With optB88-vdW//r²SCAN+rVV10, we obtain for 1-hexyne adsorbed on amorphous SiO2 surface bearing 4.1 OH groups per nm² (in-plane cell area 1.45 nm²) (remark: not checked against measurements; one patch of a glass that a learned potential made; the slab has a lower form) a molecular adsorption energy (negative if bound) of -1.14 eV.
Calculations on H2O adsorbed on a full inhibitor layer of (dimethylamino)trimethylsilane (bound by SiMe3(NMe2) → SiC5H14N* + ½ H2; 1.9 per nm²) on bare ruthenium(0001) (in-plane cell area 1.57 nm²) with optB88-vdW//r²SCAN+rVV10 (remark: r2SCAN+rVV10 missed its lab check on layers' densities and losses) yield a molecular adsorption energy (negative if bound) of -0.41 eV.